AM05 run on beta1-Cu3Al in Fm-3m, +0.8% biaxial strain in the (001) plane finished: density of states within about 0.2 eV of the Fermi level = 0.264 states/eV per atom, mean Fermi velocity = 11.87 10⁵ m/s, energy relative to the unstrained cell = 0.295 meV/atom, mean in-plane stress, positive in tension = 0.406 GPa